Calculated properties

r²SCAN run on Y2GeSi2 (space group Immm) finished: electrons per atom (filled shells, Si 3p) = 2.9, band centre from the Fermi level (filled shells, Si 3p) = -2.92 eV
r2SCAN+U run on SrCoGe2O6 (space group C2/c) finished: net moment = 0.00 μB per atom
r²SCAN run on LiAgF5 (space group I-4) finished: electrons per atom (filled shells, Ag 4d) = 8.6, band centre from the Fermi level (filled shells, Ag 4d) = -5.06 eV, electrons per atom (filled shells, F 2p) = 5.5, band centre from the Fermi level (filled shells, F 2p) = -2.65 eV
r²SCAN run on Mg2Ga2Al3 (space group C2/m) finished: colour CIELAB (L*) = 89, colour CIELAB (a*) = -1, colour CIELAB (b*) = -4, colour CIELAB (C*) = 4